{"compound": "rhombohedral ordered Hg0.2Cd0.8S(11-20) surface", "space_group": "R3m", "method": "r2SCAN meta-GGA", "specific surface energy [J/m2]": 0.4}
{"compound": "tetragonal MgHgZn2Te4(001) surface", "space_group": "I-42m", "method": "r²SCAN+rVV10", "specific surface energy [J/m2]": 0.5}
{"compound": "rhombohedral CdIn4Sb4S(11-26) surface", "space_group": "R3m", "method": "r2SCAN meta-GGA", "specific surface energy [J/m2]": 0.5}
{"compound": "orthorhombic BaCdS2(100) surface", "space_group": "Pnma", "method": "r²SCAN+rVV10", "specific surface energy [J/m2]": 0.8}
{"compound": "orthorhombic CuPS(001) surface", "space_group": "Pbcn", "method": "r2SCAN meta-GGA", "specific surface energy [J/m2]": 0.5}
{"compound": "tetragonal Cs2HgSnSe4(100) surface", "space_group": "I-42m", "method": "r2SCAN meta-GGA", "specific surface energy [J/m2]": 0.2}
{"compound": "MgHgSn2P4", "space_group": "I-4", "system": "(100) surface", "method": "r²SCAN+rVV10", "specific surface energy [J/m2]": 0.8}
{"compound": "Ca2Zn3Sn6", "space_group": "Cmcm", "system": "(130) surface", "method": "r2SCAN meta-GGA", "specific surface energy [J/m2]": 0.7}
{"compound": "tetragonal MnFeCo2(111) surface", "space_group": "P4/mmm", "method": "r2SCAN meta-GGA", "specific surface energy [J/m2]": 2.6}
{"compound": "Ta6Mo5Mn", "space_group": "Immm", "system": "(011) surface", "method": "r2SCAN meta-GGA", "specific surface energy [J/m2]": 3.1}
{"compound": "KZnP", "space_group": "P63/mmc", "system": "(11-23) surface", "method": "r2SCAN meta-GGA", "specific surface energy [J/m2]": 0.6}
{"compound": "ScGeSe3", "space_group": "Cmc21", "system": "(010) surface", "method": "r²SCAN+rVV10", "specific surface energy [J/m2]": 0.1}